amorphous In-Ga-Zn oxide (In:Ga:Zn = 2:1:3), In atom (bonded to 6 O; 3.40 Å from the defect) at interstitial H (charge -1; as H on metal; nearest metals In at 1.7 Å, Ga at 2.6 Å, Zn at 2.7 Å, Ga at 2.8 Å and Zn at 3.1 Å); DFT-r2SCAN (remark: not checked against measurements; a learned potential made the glass; usually not the lowest form at this charge; includes a lasting rearrangement of the glass; without the cell's charged background, about 0.2 eV higher per unit of positive charge; with the core hole its sign may differ); In 1s XPS binding energy shift (initial-state approximation) referenced to the mean of all In sites in the defect-free film 0.40 eV; In 1s binding energy shift in the initial-state approximation, relative to the same atom without the defect 0.20 eV
low-density amorphous InGaZnO4 (5.24 g/cm³), In atom (with a share of the trapped electrons; neighbours O at 2.10, 2.20 and 2.29 Å; nearest metal In at 2.74 Å; 4.5 Å from the defect) at interstitial H (charge -1; as a hydroxyl; nearest metals Zn at 2.6 Å, In at 2.7 Å, In at 2.7 Å, Ga at 3.0 Å and Ga at 3.3 Å); DFT-r2SCAN (remark: not checked against measurements; a learned potential made the glass; metals trap two of the electrons, and in HSE06 such forms are almost never as stable as charge +1; includes a lasting rearrangement of the glass; without the cell's charged background, about 0.2 eV higher per unit of positive charge; with the core hole its sign may differ); In 1s XPS binding energy shift (initial-state approximation) referenced to the mean of all In sites in the defect-free film 0.07 eV; In 1s binding energy shift in the initial-state approximation, relative to the same atom without the defect -0.19 eV
amorphous multicomponent oxide with In, Ga and Zn cations in a mole ratio of 5:1:3, In atom (with a share of the trapped electrons; neighbours O at 2.15, 2.18, 2.18 and 2.23 Å; nearest metal Ga at 2.99 Å; 2.12 Å from the defect) at an O vacancy (charge 0; the missing O was bonded to 2 In, 1 Ga and 1 Zn; nearest metals Ga at 1.8 Å, In at 2.1 Å, In at 2.1 Å, Zn at 2.5 Å and Ga at 3.5 Å); DFT-r2SCAN (remark: not checked against measurements; a learned potential made the glass; with the core hole its sign may differ); In 1s XPS binding energy shift (initial-state approximation) referenced to the mean of all In sites in the defect-free film 0.37 eV; In 1s binding energy shift in the initial-state approximation, relative to the same atom without the defect 0.17 eV
amorphous multicomponent oxide with In, Ga and Zn cations in a mole ratio of 2:1:1, In atom (bonded to 6 O; 2.99 Å from the defect) at interstitial H (charge -1; as a hydroxyl; nearest metals In at 2.5 Å, In at 2.7 Å, Zn at 2.7 Å, In at 2.8 Å and Ga at 3.0 Å); DFT-r2SCAN (remark: not checked against measurements; a learned potential made the glass; metals trap two of the electrons, and in HSE06 such forms are almost never as stable as charge +1; includes a lasting rearrangement of the glass; without the cell's charged background, about 0.2 eV higher per unit of positive charge; with the core hole its sign may differ); In 1s XPS binding energy shift (initial-state approximation) referenced to the mean of all In sites in the defect-free film -0.12 eV; In 1s binding energy shift in the initial-state approximation, relative to the same atom without the defect 0.13 eV
amorphous multicomponent oxide with In, Ga and Zn cations in a mole ratio of 5:1:6, In atom (bonded to 5 O; 3.61 Å from the defect) at an O vacancy holding one H (charge +1; as H on metal; the missing O was bonded to 1 In and 3 Zn; nearest metals Zn at 1.8 Å, In at 2.1 Å, Zn at 2.4 Å, Zn at 2.4 Å and In at 3.6 Å); DFT-r2SCAN (remark: not checked against measurements; a learned potential made the glass; without the cell's charged background, about 0.2 eV higher per unit of positive charge; with the core hole its sign may differ); In 1s XPS binding energy shift (initial-state approximation) referenced to the mean of all In sites in the defect-free film 0.14 eV; In 1s binding energy shift in the initial-state approximation, relative to the same atom without the defect 0.15 eV
amorphous multicomponent oxide with In, Ga and Zn cations in a mole ratio of 4:1:1, In atom (bonded to 5 O; 3.18 Å from the defect) at interstitial H (charge -1; as a hydroxyl; nearest metals Ga at 2.5 Å, In at 2.6 Å, In at 2.7 Å, Ga at 2.8 Å and In at 3.1 Å); DFT-r2SCAN (remark: not checked against measurements; a learned potential made the glass; metals trap two of the electrons, and in HSE06 such forms are almost never as stable as charge +1; includes a lasting rearrangement of the glass; without the cell's charged background, about 0.2 eV higher per unit of positive charge; with the core hole its sign may differ); In 1s XPS binding energy shift (initial-state approximation) referenced to the mean of all In sites in the defect-free film -0.31 eV; In 1s binding energy shift in the initial-state approximation, relative to the same atom without the defect -0.50 eV
amorphous multicomponent oxide with In, Ga and Zn cations in a mole ratio of 1:1:4, In atom (with a share of the trapped electrons; neighbours O at 2.13, 2.13 and 2.14 Å; nearest metal In at 2.76 Å; 3.46 Å from the defect) at interstitial H (charge -1; as a hydroxyl; nearest metals Zn at 2.4 Å, Zn at 2.4 Å, Ga at 3.1 Å, In at 3.4 Å and Ga at 3.4 Å); DFT-r2SCAN (remark: not checked against measurements; a learned potential made the glass; metals trap two of the electrons, and in HSE06 such forms are almost never as stable as charge +1; without the cell's charged background, about 0.2 eV higher per unit of positive charge; with the core hole its sign may differ); In 1s XPS binding energy shift (initial-state approximation) referenced to the mean of all In sites in the defect-free film 0.24 eV; In 1s binding energy shift in the initial-state approximation, relative to the same atom without the defect 0.10 eV
amorphous In2O3, In atom (bonded to 5 O; 3.92 Å from the defect) at interstitial H (charge +1; as a hydroxyl; nearest metals In at 2.5 Å, In at 2.6 Å, In at 2.9 Å, In at 3.1 Å and In at 3.3 Å); DFT-r2SCAN (remark: not checked against measurements; a learned potential made the glass; the structure isn't a minimum in HSE06; without the cell's charged background, about 0.2 eV higher per unit of positive charge; with the core hole its sign may differ); In 1s XPS binding energy shift (initial-state approximation) referenced to the mean of all In sites in the defect-free film -0.27 eV; In 1s binding energy shift in the initial-state approximation, relative to the same atom without the defect 0.04 eV